An N atom (in C8H25N4Sn; bonded to 2 C and Sn; one of 2 alike) of reacted Sn(NMe2)4 (turned into C8H25N4Sn (with H from the slab, on Ga and O)) on amorphous InGaZnO4 with 6.9 OH groups/nm² (surface coverage 0.86 nm⁻²) was studied in HSE06 ΔSCF on r2SCAN+rVV10 geometries (remark: its lab check passed, but had no case like this; one small patch, and a learned potential made the glass; the surface is metastable, as it has a lower form; other products may be lower), where its core-level N 1s binding energy (from the vacuum level of the adsorbate-free surface, calibrated to one measured line) equals 403.40 eV. A surface N atom (bonded to H and Si, and to Hf of the adsorbate; 0.1 Å above the adsorbate-free surface's top heavy atom; one of 2 alike) beside the adsorbed product of the step N-H* + N-Hf(NEtMe)3* → (N)2Hf(NEtMe)2* + HNEtMe (earlier: Hf(NEtMe)4 binds at N-H and loses NEtMe as HNEtMe) on β-Si3N4 (0001) with surface densities of 6.0 nm⁻² for NH2 and 6.0 nm⁻² for NH (surface coverage 0.67 nm⁻²) was studied in HSE06 ΔSCF on r2SCAN+rVV10 geometries (remark: its lab check passed, but had no case like this; the product may have lower forms), where its core-level N 1s binding energy (from the vacuum level of the adsorbate-free surface, calibrated to one measured line) equals 400.57 eV and its core-level N 1s binding-energy shift (relative to the substrate's own line) equals 0.13 eV. Within r2SCAN ΔSCF on r2SCAN+rVV10 geometries, a surface N atom (bonded to 6 Ti; 2.2 Å below the surface's top heavy atom; one of 13 alike) of pristine TiN(100) (remark: its lab check passed, but had no case like this) is found to have a core-level N 1s binding energy (from the Fermi level, calibrated to one measured line) of 397.44 eV, a core-level N 1s binding-energy shift (relative to the substrate's own line) of 0.22 eV, an initial-state part of the N 1s shift (relative to the substrate's own line) of 0.18 eV and a final-state (screening) part of the N 1s shift (relative to the substrate's own line) of 0.04 eV. A surface N atom (bonded to 3 Al, and to Hf of the adsorbate; 0.2 Å above the adsorbate-free surface's top heavy atom) beside the adsorbed product of the step Hf(NMe2)4 → Hf(NMe2)3* + NMe2* on pristine AlN(10-10) (surface coverage 1.08 nm⁻²) was studied in PBEsol ΔSCF on r2SCAN+rVV10 geometries (remark: its lab check passed, but had no case like this; the product may have lower forms), where its core-level N 1s binding energy (from the vacuum level of the adsorbate-free surface, calibrated to one measured line) equals 401.53 eV and its core-level N 1s binding-energy shift (relative to the substrate's own line) equals 0.17 eV. An N atom (bonded to 2 C and Ti; N-C 1.45 Å, N-Ti 1.99 Å) of intact adsorbed Ti(NMe2)4 on bare RuAl(110) (coverage 1.00 per nm²) was studied in r2SCAN ΔSCF on r2SCAN+rVV10 geometries (remark: its lab check passed, but had no case like this; the hole is probably overscreened in this small cell; a charge-transfer final state, so the main line may lie higher), where its core-level N 1s binding energy (from the Fermi level, calibrated to one measured line) equals 397.67 eV. Within r2SCAN ΔSCF on r2SCAN+rVV10 geometries, an N atom (in C9H24HfN3O3; bonded to 2 C and Hf) of the adsorbed product of the step O-Hf(NEtMe)3* + O3 → O-Hf(NEtMe)2(NMeCHMe-OOOH)* (earlier: Hf(NEtMe)4 binds at O-H and loses NEtMe as HNEtMe) on surface-hydroxylated m-HfO2(-111) (2.3 OH_t and 2.3 OH_br per nm²) (surface coverage 0.76 nm⁻²) (remark: its lab check passed, but had no case like this; the product may have lower forms) is found to have a core-level N 1s binding energy (from the vacuum level of the adsorbate-free surface, calibrated to one measured line) of 402.66 eV. An N atom (bonded to 2 C) of gaseous N,N'-di-tert-butylacetamidine (HtBu-amd) (in the isolated-molecule limit) was studied in r2SCAN ΔSCF on r2SCAN+rVV10 geometries, where its core-level N 1s binding energy (from the vacuum level, calibrated to one measured line) equals 402.55 eV, its core-level N 1s binding-energy shift (relative to N bonded to 3 H in gaseous NH3) equals -2.97 eV, its initial-state part of the N 1s shift (relative to N bonded to 3 H in gaseous NH3) equals -0.86 eV and its final-state (screening) part of the N 1s shift (relative to N bonded to 3 H in gaseous NH3) equals -2.11 eV. Within r2SCAN ΔSCF on r2SCAN+rVV10 geometries, an N atom (bonded to 2 C and Zr, and to Rh of the surface; one of 3 alike) of intact adsorbed ZrCp(NMe2)3 on clean (111) surface of rhodium (surface coverage 1.01 nm⁻²) (remark: its lab check passed, but had no case like this) is found to have a core-level N 1s binding energy (from the Fermi level, calibrated to one measured line) of 398.74 eV. An N atom (bonded to H, C and Si, and to Al of the surface; one of 2 alike) of intact adsorbed SiH2(NHtBu)2 on clean α-Al2O3(0001) (surface coverage 0.73 nm⁻²) was studied in HSE06 ΔSCF on r2SCAN+rVV10 geometries (remark: its lab check passed, but had no case like this; partly dissociated, with a bond stretched by over 18%; a bond of the surface opens), where its core-level N 1s binding energy (from the vacuum level of the adsorbate-free surface, calibrated to one measured line) equals 403.48 eV. Within PBEsol ΔSCF on r2SCAN+rVV10 geometries, an N atom (in C4H13HfN2O; bonded to 2 C and Hf; one of 2 alike) of the adsorbed product of the step O-Hf(C5H5)(NMe2)2* + H2O → O-Hf(NMe2)2(OH)* + CpH (earlier: HfCp(NMe2)3 binds at O-H and loses NMe2 as HNMe2) on α-cristobalite SiO2(101) surface with 4.9 single silanol groups per nm² (surface coverage 0.61 nm⁻²) (remark: its lab check passed, but had no case like this; the product may have lower forms) is found to have a core-level N 1s binding energy (from the vacuum level of the adsorbate-free surface, calibrated to one measured line) of 403.77 eV. Within r2SCAN ΔSCF on r2SCAN+rVV10 geometries, a surface N atom (bonded to 5 Ta, and to Mo of the adsorbate; 0.6 Å below the adsorbate-free surface's top heavy atom) beside intact adsorbed MoF6 on bare cubic TaN(100), distorted (coverage 0.65 per nm²) (remark: its lab check passed, but had no case like this; the thin slab distorts; the surface is metastable, as it has a lower form; the slab is probably too thin, so it may be 0.4 eV off; at best metastable, as a reacted form is lower) is found to have a core-level N 1s binding energy (from the Fermi level, calibrated to one measured line) of 397.65 eV, a core-level N 1s binding-energy shift (relative to the substrate's own line) of -0.78 eV, an initial-state part of the N 1s shift (relative to the substrate's own line) of -0.80 eV and a final-state (screening) part of the N 1s shift (relative to the substrate's own line) of 0.02 eV. Within PBEsol ΔSCF on r2SCAN geometries, an N atom (bonded to 6 Ta at 2.12 to 2.40 Å; 2.2 Å into the electrode from the electrode's outer plane) in a stack of monoclinic-phase HfO2(001) capacitor with TaN(001) electrodes (remark: atoms' shifts narrowly missed their lab check; one small model of the interface; the stack has a lower, rebuilt form) is found to have a core-level N 1s binding energy (from the Fermi level, calibrated to one measured line) of 398.35 eV, a core-level N 1s binding-energy shift (relative to the mean line inside the electrode) of 0.34 eV, an initial-state part of the N 1s shift (relative to the mean line inside the electrode) of 0.28 eV and a final-state (screening) part of the N 1s shift (relative to the mean line inside the electrode) of 0.06 eV. Within RPBE ΔSCF on r2SCAN+rVV10 geometries, an N atom (bonded to 2 C, and to Al of the surface) of intact adsorbed pyridine on bare Al(111) (coverage 0.91 per nm²) (remark: its lab check passed, but had no case like this) is found to have a core-level N 1s binding energy (from the Fermi level, calibrated to one measured line) of 399.28 eV. An N atom (bonded to 2 C and Hf) of intact adsorbed Hf(NMe2)4 on clean (110) surface of molybdenum (surface coverage 0.89 nm⁻²) was studied in r2SCAN ΔSCF on r2SCAN+rVV10 geometries (remark: its lab check passed, but had no case like this; the hole is probably overscreened in this small cell; a charge-transfer final state, so the main line may lie higher), where its core-level N 1s binding energy (from the Fermi level, calibrated to one measured line) equals 398.33 eV. An N atom (in C6H19N3Sn; bonded to 2 C and Sn; one of 2 alike) of reacted Sn(NMe2)4 (split into C6H19N3Sn (with H from the slab, on Si) and C2H6N (on Si)) on Si(100)-(2×1) slab with one OH at the same end of every dimer in a row and one H at the opposite end (surface coverage 0.85 nm⁻²) was studied in HSE06 ΔSCF on r2SCAN+rVV10 geometries (remark: its lab check passed, but had no case like this; other products may be lower), where its core-level N 1s binding energy (from the vacuum level of the adsorbate-free surface, calibrated to one measured line) equals 402.79 eV. An N atom (in C6H14N; bonded to 2 C, and to Ru of the surface) of the adsorbed product of the step SiH3(NiPr2) → SiH3* + NiPr2* on bare Ru(0001) (coverage 0.99 per nm²) was studied in r2SCAN ΔSCF on r2SCAN+rVV10 geometries (remark: its lab check passed, but had no case like this; the product may have lower forms), where its core-level N 1s binding energy (from the Fermi level, calibrated to one measured line) equals 397.15 eV.